First-principles data

Within DFT (r2SCAN), Hf3Rh2In3 (space group P-62m, No. 189) is found to have an electron-phonon coupling strength of 0.32, a partial λ of the lowest three phonon branches relative to λ_tot of 21 %, a superconducting critical temperature T_c of 0.00 K, a T_c^aniso of 0.00 K, an electronic specific heat coefficient γ including electron-phonon enhancement of 10 mJ/(K² mol of formula units) and a N_↑(E_F) + N_↓(E_F) of 0.41 per eV per atom.

Zr2CN (space group R-3m) was studied in DFT (r2SCAN), where its electron-phonon coupling strength equals 0.49, its partial λ of the lowest three phonon branches relative to λ_tot equals 21 %, its superconducting critical temperature T_c equals 2.4 K, its T_c^aniso equals 2.5 K, its critical temperature T_c estimated with McMillan's equation equals 2.8 K and its Allen-Dynes superconducting critical temperature equals 2.8 K.

YPtIn (space group P-62m, No. 189) was studied in DFT (r2SCAN), where its electron-phonon coupling strength equals 0.66, its partial λ of the lowest three phonon branches relative to λ_tot equals 21 %, its superconducting critical temperature T_c equals 2.7 K, its T_c^aniso equals 3.0 K, its critical temperature T_c estimated with McMillan's equation equals 3.0 K and its Allen-Dynes superconducting critical temperature equals 3.1 K.

Within DFT (r2SCAN), Ca2Ni12P7 (space group P-6) is found to have an electron-phonon coupling strength of 0.51, a partial λ of the lowest three phonon branches relative to λ_tot of 17 %, a superconducting critical temperature T_c of 1.4 K, a T_c^aniso of 1.5 K, a critical temperature T_c estimated with McMillan's equation of 1.7 K and an Allen-Dynes superconducting critical temperature of 1.7 K.

Within PBEsol + spin-orbit coupling, Y5SbP4 (space group R-3m, No. 166) is found to have an electron-phonon coupling strength of 0.17, a partial λ of the lowest three phonon branches relative to λ_tot of 28 %, a superconducting critical temperature T_c of 0.00 K, a T_c^aniso of 0.00 K, an electronic specific heat coefficient γ including electron-phonon enhancement of 4.8 mJ/(K² mol of formula units) and a N_↑(E_F) + N_↓(E_F) of 0.17 per eV per atom.

β1-NiZn (space group P4/mmm) was studied in DFT (r2SCAN), where its electron-phonon coupling strength equals 0.13, its partial λ of the lowest three phonon branches relative to λ_tot equals 72 %, its superconducting critical temperature T_c equals 0.00 K, its T_c^aniso equals 0.00 K, its electronic specific heat coefficient γ including electron-phonon enhancement equals 1.4 mJ/(K² mol of formula units) and its N_↑(E_F) + N_↓(E_F) equals 0.27 per eV per atom.

ZrCu2P2 (space group P-3m1, No. 164) was studied in DFT (r2SCAN), where its electron-phonon coupling strength equals 0.13, its partial λ of the lowest three phonon branches relative to λ_tot equals 19 %, its superconducting critical temperature T_c equals 0.00 K, its T_c^aniso equals 0.00 K, its electronic specific heat coefficient γ including electron-phonon enhancement equals 1.5 mJ/(K² mol of formula units) and its N_↑(E_F) + N_↓(E_F) equals 0.11 per eV per atom.

BaAl2Ge2 (space group I4/mmm, No. 139) was studied in DFT (r2SCAN), where its electron-phonon coupling strength equals 0.35, its partial λ of the lowest three phonon branches relative to λ_tot equals 24 %, its superconducting critical temperature T_c equals 0.00 K, its T_c^aniso equals 0.10 K, its electronic specific heat coefficient γ including electron-phonon enhancement equals 3.3 mJ/(K² mol of formula units) and its N_↑(E_F) + N_↓(E_F) equals 0.21 per eV per atom.

Fe3Co (space group P4/mmm, No. 123) was studied in DFT (PBEsol), where its electron-phonon coupling strength in the minority spin channel equals 0.29 and its transport e-ph coupling strength of minority-spin electrons equals 0.29.

V2P (space group Pnma, No. 62) was studied in DFT (r2SCAN), where its electron-phonon coupling strength equals 0.57, its partial λ of the lowest three phonon branches relative to λ_tot equals 15 %, its superconducting critical temperature T_c equals 3.5 K, its T_c^aniso equals 3.5 K, its critical temperature T_c estimated with McMillan's equation equals 3.8 K and its Allen-Dynes superconducting critical temperature equals 3.9 K.

Within PBEsol + spin-orbit coupling, LaAu2Si2 (space group I4/mmm, No. 139) is found to have an electron-phonon coupling strength of 0.33, a partial λ of the lowest three phonon branches relative to λ_tot of 31 %, a superconducting critical temperature T_c of 0.00 K, a T_c^aniso of 0.00 K, an electronic specific heat coefficient γ including electron-phonon enhancement of 4.4 mJ/(K² mol of formula units) and a N_↑(E_F) + N_↓(E_F) of 0.28 per eV per atom.

SrAlSi (space group P-6m2, No. 187) was studied in DFT (r2SCAN), where its electron-phonon coupling strength equals 0.74, its partial λ of the lowest three phonon branches relative to λ_tot equals 61 %, its superconducting critical temperature T_c equals 4.7 K, its T_c^aniso equals 5.1 K, its critical temperature T_c estimated with McMillan's equation equals 5.0 K and its Allen-Dynes superconducting critical temperature equals 5.2 K. In the lab, SrAlSi (phase not stated) shows a superconducting temperature of 5.1 K.